Al dopant at the fcc-Cu Σ7(111) twist GB, energetically preferred site, 1.16 nm² of boundary area per solute atom
functional: r2SCAN
shortest Al-Cu distance from the solute: 2.50 Å
Bader charge of the Al solute: 1.70 e
Voronoi volume of the Al solute: 11.8 Å³